the gas-phase dissociation Mo(NtBu)2Cl2⁻ → Mo(NtBu)2Cl⁻ + Cl / ωB97M-V//ωB97X-D3(BJ) (remark: not checked against measurements; far from the other functionals) / dissociation energy at 0 K: 4.17 eV
dissociation of gas-phase SnFBr⁺ into SnF⁺ and Br / ωB97M-V//ωB97X-D3(BJ) (remark: not checked against measurements) / dissociation energy at 0 K: 0.52 eV
the gas-phase dissociation GeCl(OEt)⁺ → Ge(OEt)⁺ + Cl / ωB97M-V//ωB97X-D3(BJ) (remark: not checked against measurements) / dissociation energy at 0 K: 1.08 eV
gas-phase dissociation Hf(NMe2)2(OMe)⁻ → Hf(NMe2)(OMe)⁻ + NMe2 / ωB97M-V//ωB97X-D3(BJ) (remark: not checked against measurements) / dissociation energy at 0 K: 3.80 eV